Calculated properties

| crystal | symmetry | case | method | remark | result |
|---|---|---|---|---|---|
| rutile SnO2 | P42/mnm | In on Sn's site next to In on Sn's site, charge +1, spin 3/2, about C1 symmetry, nucleus: Sn with 6 O at 2.00 to 2.13 Å, 2.13 Å from the atom with the most spin | DD-PBE0 on HSE06 geometries | a lower, rearranged state exists; a state with opposed spins is lower; the ground state is unsure | local spin population from Voronoi analysis -0.007 electrons |
| AsH3 on unpassivated InP(110) | - | coverage 0.68 per nm², intact | r²SCAN+rVV10 | this method missed its lab check | binding energy to the surface (negative if bound) -0.65 eV |
| (001)-oriented polar orthorhombic Hf0.5Zr0.5O2 (space group Pca2_1) between short-circuited (110)-oriented tungsten electrodes | - | 8 cation planes thick, ordered alloy, at -2% biaxial strain, bcc W strained to fit the film, abrupt single-domain model, polarization counted from cubic fluorite | PBEsol with a finer k-mesh on r²SCAN+rVV10 geometries | the same calculation in r2SCAN+rVV10 missed its lab check; includes any change in the interface's bonding | electron barrier change ΔΦ_n upon polarization switching (away from the electrode minus toward it) -0.34 eV |
| metal–insulator–metal stack of o-Hf0.5Zr0.5O2 with W(001) as both electrodes | - | Hf atom (bonded to 3 O at 2.03 to 2.10 Å, 2 W at 3.12 to 3.29 Å and 1 Hf at 3.39 Å; 2.3 Å from the defect's centre; 2.1 Å into the orthorhombic Hf0.5Zr0.5O2 from the electrode's outer plane that the polarization points towards) at an O vacancy (4.1 Å into the orthorhombic Hf0.5Zr0.5O2 from the electrode's outer plane that the polarization points towards) in a stack | PBEsol ΔSCF on r²SCAN geometries | atoms' shifts narrowly missed their lab check; one small model of the interface; the frozen core made Hf's shifts 21% too large in test molecules | Hf 4f core-level shift (CLS) referenced to the same atom in the defect-free cell -0.34 eV; Hf 4f chemical shift due to initial-state effects, relative to the same atom in the defect-free system -0.21 eV; final-state term of ΔE_B(Hf 4f) relative to the same atom in the defect-free model -0.13 eV |
| In-Ga-Zn oxide (amorphous, 3:2:1 metal atomic ratio) | - | In atom (with a share of the trapped electrons; neighbours O at 2.14, 2.19, 2.20 and 2.29 Å; nearest metal Ga at 2.58 Å; 1.57 Å from the defect) at an O vacancy (charge 0; the missing O was bonded to 1 In, 2 Ga and 1 Zn; nearest metals In at 1.6 Å, Ga at 1.6 Å, Ga at 2.7 Å, Zn at 3.1 Å and Ga at 3.2 Å) | LAK on r²SCAN geometries | such values missed their lab check, which had only other elements; a learned potential made the glass; the structure isn't a minimum in HSE06 | indium-115 quadrupolar coupling C_Q -164 MHz; η (EFG) 0.57 |
| In-Ga-Zn oxide (amorphous, 1:3:6 metal atomic ratio) | - | O atom (bonded to 2 Ga and 1 Zn; 3.24 Å from the defect) at interstitial H (charge -1; as a hydroxyl; nearest metals Zn at 2.4 Å, In at 2.6 Å, Ga at 2.6 Å, Ga at 2.6 Å and Zn at 2.7 Å) | DFT-r2SCAN | not checked against measurements; a learned potential made the glass; metals trap two of the electrons, and in HSE06 such forms are almost never as stable as charge +1; without the cell's charged background, about 0.2 eV higher per unit of positive charge; with the core hole its sign may differ | initial-state O 1s binding energy relative to the average for oxygen in the defect-free film 0.19 eV; initial-state ΔBE(O 1s) vs. the same atom without the defect -0.26 eV |
| carbon interstitial (C_i) in the vicinity of the Al2O3–4H-SiC(0001) interface | - | 1.0 Å into the amorphous Al2O3 from interface 1, the Si face, (0001), of 4H-SiC against Al2O3, bonded to 1 O + 1 Si at charge +2, bonded to 1 Al + 1 H + 1 O + 1 Si at charge -2 | DFT-HSE06 | one site in one model; the defect moves or rebonds away from this site; this method missed its lab check | isotropic Si-29 hyperfine coupling constant of the atom with the largest spin density, charge state -1 -543.0 MHz |
| wurtzite CdSe (P6₃mc) in which Ga replaces 6.25% of the Cd atoms, a dopant density of 1.1×10²¹ cm⁻³ | - | periodic array of neutral dopants, at the undoped r2SCAN+rVV10 lattice, no spin-orbit coupling | HSE06 on r²SCAN geometries | not checked against measurements | unfolded-band spectral weight at k_F 52 %; Ga-derived fraction of the band at the Fermi level E_F 25 %; wavefunction weight of the undoped band on the replaced atom at k_F 2.8 % |
| bare Ag(111) | - | ordered monolayer of the phosphonic acid C11H25O4P (R-PO(OH)2 → RPO3H* + ½ H2, R = 11-hydroxyundecyl), 3.47 molecules per nm², 1 per cell | rev-vdW-DF2 | - | count of tail torsion angles in the gauche state 0 per cell; mean molecule–substrate bond count 3 per molecule; average O–Ag bond length (molecule–surface) 2.40 Å |
| Ga-Zn-O in the amorphous phase (Ga:Zn at. ratio 5:1) | - | Ga atom (bonded to 5 O at 1.84 to 2.00 Å), defect-free, quenched sample 8 | r²SCAN with semicore states | such values missed their lab check; a learned potential made the glass; the sign means little, as η is near 1 | gallium-71 quadrupolar coupling C_Q -9.4 MHz |
| the reaction H2O* → OH* + H* on Mo(110) precovered with 6.2 I per nm² | - | 1.12 nm² cell | RPBE//rev-vdW-DF2 | - | E_a from the adsorbed reactant 0.75 eV; E_a,rev (from separately adsorbed products) 1.65 eV; change in transition-state energy from the clean surface, with both energies relative to the gas 0.57 eV |
| gas-phase dissociative ionization e⁻ + Fe(chd)(CO)3 → Fe(chd)(CO)2⁺ + CO + 2 e⁻ | - | chd: 1,3-cyclohexadiene | PBE0-D3(BJ)//ωB97X-D3(BJ) | not checked against measurements; the double hybrid and the other functionals disagree | 0 K thermochemical limit for the reaction 8.22 eV |